Calculated properties

According to HSE06, an undercoordinated Si atom with three Si neighbours near the interface of a HfO₂/SiO₂ stack on Si(001) (0.7 Å into the Si from interface 4, the lower (001) face of Si against SiO2) (remark: one site in one model; one charge is only metastable; this method failed its lab check) has a trap energy E_T − E_V for the +1/0 transition, referenced to the Si valence band of -0.08 eV, a trap level depth E_c − E_t for the +1/0 transition, relative to E_c of silicon of 1.20 eV, an ε(+1/0) − E_VBM, a-HfO₂ of 3.14 eV, a trap level (+1/0) below E_C of a-HfO₂ of 2.41 eV, an ε(+1/0) − E_VBM, a-SiO₂ of 3.70 eV and a trap level (+1/0) below E_C of a-SiO₂ of 3.77 eV.

At the HISS level, interstitial hydrogen near the interface between SiO₂ and Si(001) (7.1 Å into the Si from interface 1, bonded to 2 Si at charge +1, bonded to 1 Si at charge -1) (remark: one site in one model; its depth differs with its charge; the same calculation in HSE06 missed its lab check) shows a trap energy E_T − E_V for the +1/-1 transition, referenced to the Si valence band of 1.07 eV.

At the r2SCAN level, the oxygen vacancy with added fluorine near the interface between Si₄O₅N₂ and (001) silicon (0.3 Å into the amorphous Si4O5N2 from interface 1) (remark: one site in one model; the same calculation in HSE06 missed its lab check) shows a trap energy E_T − E_V for the 0/-1 transition, referenced to the Si valence band of 0.64 eV.

At the r2SCAN level, interstitial H near the interface of Si3N4 on Si(001) (2.1 Å into the Si from interface 1, bonded to 1 Si at charge +1, bonded to 1 Si at charge -1) (remark: one site in one model; one charge is only metastable; the same calculation in HSE06 missed its lab check) shows a trap energy E_T − E_V for the 0/-1 transition, referenced to the Si valence band of 1.06 eV.

According to TASK, an undercoordinated Si atom with three Si neighbours near the interface of a ZrO₂/SiO₂ stack on Si(001) (0.6 Å into the Si from interface 1, the upper (001) face of Si against SiO2) (remark: one site in one model; one charge is only metastable; the same calculation in HSE06 failed its lab check) has a trap energy E_T − E_V for the +1/0 transition, referenced to the Si valence band of -0.32 eV.

At the HISS level, a Si dangling bond (backed by two Si and one O) with Sb in place of the Si near the interface of HfO2 on Si(001) (0.5 Å into the Si from interface 1, the upper (001) face of Si against HfO2) (remark: one site in one model; the same calculation in HSE06 missed its lab check) shows a trap energy E_T − E_V for the 0/-2 transition, referenced to the Si valence band of 1.41 eV.

According to TASK, interstitial hydrogen near the interfaces of a Hf₀.₅Zr₀.₅O₂/SiO₂ bilayer dielectric on Si(001) (6.5 Å into the Si from interface 1, the upper (001) face of Si against SiO2, bonded to 2 Si at charge +1, bonded to 1 Si at charge -1) (remark: one site in one model; its depth differs with its charge; the same calculation in HSE06 missed its lab check) has a trap energy E_T − E_V for the +1/-1 transition, referenced to the Si valence band of 0.66 eV.

At the HSE06 level, the near-interfacial N_Si defect with H incorporated in Al₂O₃-on-Si(001) (3.5 Å into the Si from interface 1, the upper (001) face of Si against Al2O3) (remark: one site in one model; one charge is only metastable; the passivant doesn't stay bonded at the defect; this method missed its lab check) shows a trap energy E_T − E_V for the +1/0 transition, referenced to the Si valence band of -0.38 eV, a trap energy E_T − E_V for the 0/-1 transition, referenced to the Si valence band of 1.62 eV and a trap energy E_T − E_V for the 0/-2 transition, referenced to the Si valence band of 1.37 eV.